Calculated properties

With r2SCAN, we obtain for Rh2CuZn (space group #12) a rhodium electric field gradient (V_zz) of -5.49 ×10²¹ V/m², a quadrupole asymmetry parameter for rhodium of 0.00, a copper electric field gradient (V_zz) of -2.80 ×10²¹ V/m², a quadrupole asymmetry parameter for copper of 0.47, an absolute value of eQV_zz/h at the copper nucleus of 14.9 MHz and a maximum copper nuclear quadrupole resonance (NQR) frequency of 7.71 MHz.

Calculations on MgAuZn2 (space group Pmmn) with r2SCAN yield a resistivity × MFP, worst axis of 16.0 ×10⁻¹⁶ Ω m².

Calculations on PdZnAl (space group #107) with r2SCAN yield an absorptive part of the interband relative permittivity at 0.5 eV of 11, an absorptive part of the interband relative permittivity at 0.75 eV of 13, an absorptive part of the interband relative permittivity at 1 eV of 15, an absorptive part of the interband relative permittivity at 1.25 eV of 18, an absorptive part of the interband relative permittivity at 1.5 eV of 24 and an absorptive part of the interband relative permittivity at 2 eV of 16.

Calculations on Ag3Bi3ZrS8 (space group #166) with r2SCAN shifted to the HSE06 gap with spin–orbit coupling yield a computed E_onset − E_g of 0.69 eV, a direct-transition absorption onset at α = 10 × 10⁴ cm⁻¹ of 1.83 eV, a direct optical absorption coefficient α at λ = 589 nm of 38 per μm and a η_max of an ideal 0.5 μm thick solar cell (direct transitions only) of 14.9 %.